DFT results

GGA-PBE predicts that NbHfSrBaO6 (space group F-43m) has a density ρ of 6.950 g/cc, an average nearest-neighbor distance ⟨dNN⟩ of 2.220 Å, a lattice constant a of 8.272 Å and a mean distance d_avg of the 6 nearest atoms from the Nb site of 2.036 Å.
PBE+D3(BJ) predicts that Pt2ZrSeTe5 (space group P3m1) has an average volume per atom of 25.3 A^3/atom.